Simulation summary

* Pd$_{2}$In$_{3}$ (P$\bar{3}$m1, No. 164), Ni on the In site (6-fold site), substituted fraction x = 1/18: HSE06 average DOS within approximately ±0.4 eV of the Fermi level 0.302 states/eV per atom